When an interstitial C solute at the [001] Σ5 (310) symmetric tilt grain boundary in C1 NiSi2 (areal solute density 1/0.92 nm⁻²) is calculated with GGA-PBEsol (remark: not checked against measurements), the segregation energy from an interstitial site in bulk NiSi2 (negative if bound) (most stable site) is -2.25 eV.